Formula	System	Method	Remark	Bond dissociation energy at 0 K [eV]
the gas-phase dissociation ZnH(OiPr) → Zn(OiPr) + H	-	PBE0-D3(BJ)//ωB97X-D3(BJ)	not checked against measurements	3.29
gas-phase dissociation CuF(dmap) → CuF + dmap	dmap: 1-dimethylamino-2-propoxo	ωB97M-V//ωB97X-D3(BJ)	not checked against measurements	3.39